Computed values

ordered Pd2In0.5Ga0.5Al2 (space group C2/m, no. 12) by MS-PBEl -> density of states within about 0.2 eV of the Fermi level 0.252 states/eV per atom
Ta3NbAsN3 (space group Cm, no. 8) by PBEsol -> volume 12.2 Å³/atom
ordered Cs0.5Rb0.5SbS0.5Te1.5 (space group P1, no. 1) by PBEsol -> bulk modulus 11 GPa
calcium lead selenide CaPbSe2 (space group R-3m, no. 166) by HLE17 -> hole mass (harmonic mean over directions) 0.379 m_e
intermetallic Sr2CaAg3 (space group P4/mmm, no. 123) by PBEsol -> volume 26.9 Å³/atom
WVS3Te (space group P3m1) by HSE06+D3(BJ) (remark: without LO-TO splitting) -> highest zone-center phonon frequency 460 cm-1
intermetallic AgCu (space group P4/nmm, no. 129) by HSE06 (remark: doubtful: it includes the strain energy of another functional's geometry) -> formation energy 0.05 eV/atom
Ni3C (space group R-3c), +1.2% biaxial strain in the (0001) plane by HSE06 (remark: without LO-TO splitting) -> highest zone-center phonon frequency 694 cm-1
Zr2Se (space group P63/mmc), +0.5% biaxial strain in the (11-20) plane by PET-MAD-S 1.6 (machine-learned potential) -> energy relative to the unstrained cell 0.545 meV/atom, mean in-plane stress, positive in tension 0.781 GPa
sodium rhodium telluride NaRhTe2 (space group R-3m, no. 166) by r2SCAN+D3(BJ)-ATM -> hole mass (harmonic mean over directions) 0.626 m_e
intermetallic BaMnSn (space group P4/nmm, no. 129) by optPBE-vdW -> formation energy -0.30 eV/atom
Al5N2AsSb2 (space group R3m) by r2SCAN -> density of states within about 0.2 eV of the Fermi level 0.222 states/eV per atom
ordered Cd0.8Hg0.2Te (space group R3m, no. 160) by PET-MAD-S 1.6+D3(BJ) (machine-learned potential) -> volume 34.6 Å³/atom
Ta3Ge4Si2 (space group C222, no. 21) by LDA -> calculated band gap 0.00 eV
MgInAlTe4 (space group I-4), +2% uniaxial strain along [100] by PBEsol -> static dielectric constant 11.1
1T-HfTe2 (space group P-3m1, no. 164) by rev-vdW-DF2 -> volume 30.9 Å³/atom